DFT results

monoclinic ZrO2 (space group P2_1/c, #14), Cl on the O site (ClO), O site type: 3 × Zr at mean 2.09 Å, spin polarization 0 μB at q = +3 and 1 μB at q = +2, metastable minimum used for q = +2 / HSE06 (remark: it has rearranged away from the named sites; the same atoms are lower as another defect; one charge is never the lowest (negative U); one vibration describes it poorly; the host also self-traps holes; such barriers missed their lab check, and real ones can be far lower) / classical h⁺ capture barrier (CCD curve crossing, q_initial = +2) 0.52 eV